SevenNet-l3i5 (machine-learned potential) predicts that BaMg4Si3 [P4/mmm] has a modulus of rigidity (Hill average) of 22.59 GPa, an E_VRH of 59.11 GPa, a single-crystal elastic constant C11 of 83.40 GPa, a single-crystal elastic constant C12 of 34.58 GPa, a single-crystal elastic constant C13 of 37.32 GPa and a single-crystal elastic constant C33 of 77.45 GPa.